compound; system; functional; remark; result
gaseous IrI3; name: iridium triiodide; r2SCAN-D4//ωB97X-D3(BJ); "not checked against measurements; a ground state's spin is unsure"; "adiabatic IP 7.69 eV; adiabatic electron affinity EA_ad 3.47 eV"
gaseous CF3CF2CHCH; -; ωB97M-V//ωB97X-D3(BJ); not checked against measurements; ionization energy (adiabatic, cation rearranged) 8.30 eV